Computed values

According to HSE06, tetragonal thallium fluoride (P4/nmm) has a net magnetization of 0.00 μ_B/atom.